DFT results

tantalum diboride [No. 191], Pt diffusing by the vacancy mechanism, on the Ta sublattice, in a pair with one Ta vacancy
functional: PBEsol on r2SCAN geometries
remark: not checked against measurements
vacancy–solute binding energy, positive for attraction: 0.48 eV